First-principles data

Q: What does r2SCAN+SOC give for PbCdSSe (R3m)?
A: The formation energy is -0.55 eV atom⁻¹.

Q: What does DFT (LDA) give for GeSnS3Te (P3m1) (under biaxial strain of -1.5% in the (0001) plane) (remark: doubtful)?
A: The strain energy Es is 3.427 meV atom⁻¹.

Task: estimate the MACE-MPA-0 (machine-learned potential) result for Ga3InP3Sb (Pm) (+4.5% shear deformation between [010] and [100]).
Answer: strain energy Es 4.998 meV atom⁻¹ and shearing stress 1.446 GPa

Task: estimate the rVV10 result for BiSb3Te6 (Pm) (remark: without LO-TO splitting).
Answer: highest Γ-point phonon frequency 151 cm-1

Task: estimate the MS1 result for AuRb3Br2 (I4/mmm).
Answer: formation energy -1.35 eV atom⁻¹

Task: estimate the MS-B86bl result for Ta3As5 (Cmcm).
Answer: near-Fermi-level density of states (DOS, window half-width ≈ 0.4 eV) 0.465 states/eV per atom

Q: What does mBEEF give for Tl2Cu2STe3 (C2) (remark: doubtful: it includes the strain energy of another functional's geometry)?
A: The formation energy is -0.21 eV atom⁻¹.

Task: estimate the DFT (r2SCAN) result for Ta2Ag4AsPO12 (P1).
Answer: me* 0.61 m_0